Computed values

compound, space group, system, theory, remark, result
MgTeMoO6, -, sheet, HSE06, -, calculated largest energy gap near the Fermi level 4.356 eV; calculated energy gap between occupied and unoccupied states 4.356 eV
Ti2Rh4NiPd, Cmmm, -, r2SCAN, -, D_calc 10.17 g/cm³; average nearest-neighbor distance ⟨dNN⟩ 2.624 Å; mean Ni–neighbor distance (12 nearest neighbors) 2.662 Å; mean Pd–neighbor distance (12 nearest neighbors) 2.715 Å
Cu₂Al₃, #164, "(112̄0) facet, 6.1 Å thick film", HSE06, doubtful: it includes the strain energy of another functional's geometry, surface energy γ 1.02 J/m^2
VPd₃, #194, -, r2SCAN, -, heat of formation -0.28 eV/atom
CsGaBr₄, #62, "(100) facet, 6.1 Å thick film", HSE12, -, E_vac − E_VBM 8.03 eV
ScNi₂Ge₂, #139, "(100) facet, 3.9 Å thick film", r2SCAN, -, calculated energy gap 0.00 eV
Zr5Ti5Ge6, Amm2, "neutral Ge-on-Ti antisite (8-fold site), 32-atom cell", HSE06, -, electronic DOS in a window of about ±0.4 eV centered on the Fermi energy 0.412 states/eV per atom
BaIrSbO₆, #149, "(112̄0) facet, 5.3 Å thick film", HSE06, -, E_vac − E_VBM 6.54 eV